Calculated properties

compound, space group, case, theory, remark, result
double perovskite LiLa2TaO6, -, -, an optimally tuned hybrid with spin-orbit coupling, -, calculated band gap 6.20 eV
CdSbAs, I212121, -, HSE06+D3, -, magnetic moment 0.00 μB/atom
Co2Be, I4/mcm, "double counting: fixed, bands: pbesol, kelvin: 600", "PBEsol+DMFT at 600 K with a fixed double counting, paramagnetic", -, "paramagnet's gap by DMFT 0.0 eV; mass enhancement by DMFT 1.95; electronic heat capacity coefficient γ by DMFT, per formula unit 50.4 mJ/(mol K²); paramagnet's largest lasting local moment along one axis by DMFT 0.60 μB; largest instantaneous local moment along one axis by DMFT 1.48 μB"
Sr3O2(SO4), Ccce, -, r2SCAN+rVV10, -, density 4.41 g/cm³; energy above competing phases 52 meV/atom; cohesive energy 5.26 eV/atom
1T-vanadium disulfide, "P-3m1, #164", -, r2SCAN+D4, -, bulk modulus 41 GPa
CoNi2Ge2, P21/m, -, DFT-r2SCAN, the magnetic order is undecided, largest atomic moment 1.39 μB; magnetisation 0.00 T; size of the spin polarisation at Fermi level 0.00 %; lead of parallel spins over the best other order -25 meV per magnetic atom
Bi2MgO6 (magnesium bismuthate), "P4_2/mnm, #136", -, DFT-r2SCAN, -, volume 12.7 Å³/atom
CrVF7, "P-1, #2", -, r2SCAN+U+rVV10, -, formation energy -3.00 eV/atom